Crystal; Space group; Case; Method; Remark; Result
ZnGaInO4; P2/m; fluorine-nitrogen pair (F_O–N_O), with its cations ordered, in its lowest form at each charge; DFT-HSE06; "the supercell may bias an open shell's anisotropy; its two charges lie on unlike sites or axes; not checked against measurements"; "defect level E(+1/0) − Ev, hydrostatic strain with ΔV/V₀ = -1.5% 1.531 eV; defect level E(+1/0) − Ev, hydrostatic strain with ΔV/V₀ = +1.5% 1.659 eV; ε(+1/0) − E_VBM at -2% biaxial (001) strain 1.815 eV; ε(+1/0) − E_VBM at +2% biaxial (001) strain 1.389 eV; (+1/0) charge transition level above the VBM at -1% strain under uniaxial stress along [100] 1.635 eV; (+1/0) charge transition level above the VBM at +1% strain under uniaxial stress along [100] 1.551 eV"
Cl-transfer step from adsorbed ZnCl2 to the Co(0001) surface, ZnCl2* → ZnCl* + Cl*; -; -; rev-vdW-DF2; "the saddle is mainly another motion than the bond's breaking; further bonds break past the saddle"; "Zn–Cl distance in the transition state, breaking bond 2.31 angstrom; ν‡ (magnitude of the imaginary frequency, fixed slab) 31 cm^-1; Bader charge on the adsorbate in the transition state (net) -0.38 e; E_ZPE(TS) − E_ZPE(IS) -0.01 eV"
gaseous CH2FCH2F; -; name: 1,2-difluoroethane; CCSD(T)//ωB97X-D3(BJ); "not checked against measurements; the ion is at best metastable; a dipole-bound anion wouldn't show in this basis"; adiabatic electron affinity EA_ad (anion fragments into a weakly bound complex) -0.70 eV
B on N's site beside a vacancy of N in free-standing monolayer h-BN; -; -; DFT-HSE06; "depends on the cell's size; not checked against measurements"; binding energy (positive means attraction) for neutral defects 2.03 eV
Al2O3/cation-terminated In0.5Ga0.5As(001); -; "Al atom (bonded to 5 O at 1.82 to 1.87 Å; 4.0 Å into the amorphous Al2O3 from the interface) in a stack"; HSE06 ΔSCF; "atoms' shifts narrowly missed their lab check; one small model of the interface; the alloy is an ordered stand-in; the frozen core made Al's shifts 12% off in test molecules"; Al 2p BE shift (reference: mean peak position inside the amorphous Al2O3 film) -0.24 eV
amorphous In-Ga oxide (In:Ga = 1:1); -; "Ga atom (bonded to 4 O; 3.80 Å from the defect) at interstitial H (charge -1; as a hydroxyl; nearest metals In at 2.6 Å, In at 2.7 Å, Ga at 2.8 Å, In at 2.8 Å and In at 3.0 Å)"; HSE06 on r2SCAN geometries; "such values missed their lab check; a learned potential made the glass; the structure isn't a minimum in HSE06; metals trap two of the electrons, and in HSE06 such forms are almost never as stable as charge +1; includes a lasting rearrangement of the glass"; ⁷¹Ga quadrupole coupling constant (C_Q) -10.9 MHz
freestanding Hf0.5Zr0.5O2 membrane with (101) faces and 8 cation layers, derived from the polar oIII polymorph (Pca2_1); -; polar axis c, Hf and Zr in alternate planes, with 1 × (OH⁻ added on the positive face and H⁺ added on the negative face) per 37 Å² cell; r2SCAN+rVV10; not checked against measurements; "film-center polar displacement along the bulk polar direction divided by the bulk polar displacement 113 %; mid-film cation–anion polar displacement (in-plane magnitude) 0.232 angstrom; polar displacement of cations relative to anions at the film center, toward the positive surface 0.229 angstrom"
beta-Ga2O3; -; nitrogen interstitial (N_i), net spin 1 μB at charge 0 and 0 μB at charge -1, in a metastable form at charge -1; DFT-r2SCAN; "a lower electronic state was found; such energies were too low in their lab check"; vertical photoionisation energy for electron release from charge state -1 1.40 eV
solid Cu4(C3F5O2)4 (C3F5O2 has SMILES O=C([O-])C(F)(F)C(F)(F)F); -; molecular crystal, space group P-1, 2 formula units per primitive cell, an ordered model of a disordered crystal; rev-vdW-DF2; the crystal's bond lengths may be wrong, to judge by measurements; minimum intermolecular Cu–O distance 2.53 angstrom
BuOH adsorbed on bare Mo(110); -; coverage 0.89 per nm², intact; r2SCAN+rVV10; -; "shortest adsorbate–surface O–Mo distance 2.23 angstrom; maximum adsorption-induced C–O bond length change 0.026 angstrom; maximum adsorption-induced C–H bond length change 0.012 angstrom"
short-circuited Pt/PbTiO3/Pt heterostructure (tetragonal P4mm film, all layers (001)-oriented); -; 17 cation planes thick, ending in TiO2, at -1% biaxial strain, fcc Pt strained to fit the film, abrupt single-domain model; PBEsol on r2SCAN+rVV10 geometries; the same calculation in HSE06 missed its lab check; "electron injection barrier at the electrode from which the polarization points away 0.80 eV; conduction-band offset from the electrode Fermi level (P toward the interface) 0.76 eV; EF − EV at the interface that the polarisation points away from 0.91 eV; Φp (P pointing toward the interface) 0.95 eV"
gas-phase reaction Zr(NH2)(OMe)3 → Zr(NH2)(OMe)2 + OMe; -; -; CCSD(T)//PBE0-D3(BJ); not checked against measurements; BDE_298 471.6 kJ mol⁻¹
bare Ru(0001); -; "(2,4-dimethylpentadienyl)(ethylcyclopentadienyl)ruthenium adsorbed on a full inhibitor layer of pyridine (bound by pyridine → pyridine*; 2.5 per nm²), 1.57 nm² cell, gas at 10 Pa"; transition-state theory on r2SCAN+rVV10; "not checked against measurements; with estimated vibrations"; log10(θ) at adsorption-desorption equilibrium for the intact molecule, 250 °C, reactions ignored -7.4
monoclinic HfO2; P21/c; Mo on Hf's site, charge -3, spin 1/2, about C1 symmetry, nucleus: O with 2 Hf at 1.99 to 2.08 Å and 1 Mo at 2.21 Å, 2.21 Å from the atom with the most spin; DFT-HSE06; this charge is never the stable one; "¹⁷O isotropic hyperfine coupling constant 3.00 MHz; oxygen-17 anisotropic hyperfine constant b, defined by A∥ = a + 2b -1.20 MHz; nuclear quadrupole coupling constant of ¹⁷O -1.85 MHz; quadrupole asymmetry parameter 0.58; ∫(ρ↑ − ρ↓) dV over the atom's Voronoi cell 0.018 electrons"
Ir(111)-(2×2) with 0.25 ML of O in fcc sites; -; "surface Ir atom (bonded to 9 Ir, and to O of the adsorbate; 1.2 Å below the adsorbate-free surface's top heavy atom; one of 2 alike) beside reacted Si(OEt)4 (split into C6H15O3Si (on Ir and O) and C2H5O (on Ir)), coverage 0.98 per nm²"; RPBE ΔSCF on r2SCAN+rVV10 geometries; "its lab check passed, but had no case like this; other products may be lower"; "Ir 4f7/2 binding energy (referenced to the Fermi level, calibrated to one measured line) 60.68 eV; ΔBE(Ir 4f7/2) vs. the substrate peak -0.13 eV"
bare AlN(10-10); -; "C atom (in C3H9Si; bonded to 3 H and Si; one of 2 alike) of reacted SiMe4 (split into C3H9Si (on Al and N) and CH3 (on Al)), coverage 1.08 per nm²"; r2SCAN+rVV10; other products may be lower; "C-H bond distance 1.09 angstrom; C-Si bond distance 1.87 angstrom; height h above the top non-H atom of the adsorbate-free slab 2.8 angstrom"
amorphous Ga-Zn oxide (Ga:Zn = 2:1); -; "Ga atom (bonded to 5 O; 3.55 Å from the defect) at an O vacancy (charge 0; the missing O was bonded to 1 Ga and 2 Zn; nearest metals Zn at 1.3 Å, Ga at 1.8 Å, Zn at 2.8 Å, Ga at 3.0 Å and Zn at 3.1 Å)"; DFT-r2SCAN; "such values missed their lab check; a learned potential made the glass; includes a lasting rearrangement of the glass; the sign means little, as η is near 1"; "⁷¹Ga quadrupole coupling constant (C_Q) -15.5 MHz; η (EFG) 0.98"
Ni_4 on fully CH3-terminated Si(111) (one CH3 on each top Si atom); -; lowest flat-lying form; r2SCAN+rVV10; "may include a change of the surface itself; an atom lies within the surface; the flat form isn't level"; "r_min(Ni-Ni) within the cluster 2.53 angstrom; shortest distance to a surface H atom 1.71 angstrom; μ_spin(cluster), Hirshfeld 0.0 μ_B; adhesion energy from a single-point free-cluster reference at the supported geometry (positive if bound) 11.05 eV"
NiAl3; Pnma; aluminum self-interstitial (Al_i), having pushed one Ni off its site; RPBE + defect scattering theory; "not checked against measurements; less reliable, as a host atom has left its site"; isotropic average of the dilute-limit defect resistivity per at.% 18.4 μΩ cm per at.%
amorphous SiO2 with 4.1 OH/nm²; -; "(cyclopentadienyl)tris(dimethylamido)hafnium adsorbed on a full inhibitor layer of trimethoxy(phenyl)silane (bound by SiPh(OMe)3 + H* → SiC8H11O2* + CH4O; 2.1 per nm²), less one molecule per cell,, 1.45 nm² cell"; transition-state theory on r2SCAN+rVV10; "not checked against measurements; one patch of a glass that a learned potential made; the reference layer relaxed to a lower form; the slab has a lower form; with estimated vibrations"; "kB T² d ln k_des/dT for molecular desorption at 250 °C 0.97 eV; log10 of the frequency factor for molecular desorption in s⁻¹ at 250 °C 19.1; log10 of the rate coefficient for molecular desorption in s⁻¹ at 150 °C 7.5; log10 of the rate coefficient for molecular desorption in s⁻¹ at 250 °C 9.7; log10 of the rate coefficient for molecular desorption in s⁻¹ at 350 °C 11.2"
one boron atom introduced into the amorphous Ta2N structure; -; in one cell, at the highest saddle of the easiest endless path, with nearby atoms N 1.61, Ta 2.30, Ta 2.39, Ta 2.49, Ta 2.67, Ta 2.68 Å away; DFT-r2SCAN; a learned potential made the glass; "imaginary vibrational frequency of B in the fixed host (lowest of three modes) 240 cm⁻¹; intermediate of the three vibrational eigenfrequencies of the B atom in a static host 432 cm^-1; frequency of the highest of three localized B vibrations with the host held fixed 569 cm^-1"
RhTe; P63/mmc; -; DFT-r2SCAN; not checked against measurements; "squared Drude plasma frequency (ħω_p)² along a 27.0 eV²; ħ²ω_p² (Drude, E ∥ c) 43.4 eV²"
amorphous Si3N4 with 4.3 NH2 and 4.3 NH per 100 Å² of surface; -; "reaction [C4H10O3Si]H* + MoO2Cl2 → [C4H10O3Si]MoO2Cl* + HCl at a full inhibitor layer of butyltrihydroxysilane (bound by Si(nBu)(OH)3 + NH2* → SiC4H11O3* + NH3; 3.4 per nm²), 1.16 nm² cell"; HSE06-D3(BJ)//r2SCAN+rVV10; "not checked against measurements; its edge-sharing tetrahedra may be unusually reactive; one patch of a glass that a learned potential made; the separated products may be too high; the slab has a lower form"; reaction energy from the separated reactants to the separated products -0.05 eV
amorphous InGaZnO_x (In/Ga/Zn molar ratio 3/1/1); -; "O atom (bonded to 3 In and 1 Zn; 3.46 Å from the defect) at interstitial H (charge -1; as H on metal; nearest metals Ga at 1.6 Å, Ga at 2.1 Å, Ga at 3.1 Å, In at 3.2 Å and In at 3.2 Å)"; DFT-r2SCAN; "not checked against measurements; a learned potential made the glass; usually not the lowest form at this charge; without the cell's charged background, about 0.2 eV higher per unit of positive charge; with the core hole its sign may differ"; "initial-state O 1s core-level binding energy shift relative to the O average in the defect-free film -0.09 eV; initial-state ΔBE(O 1s) vs. the same atom without the defect -0.06 eV"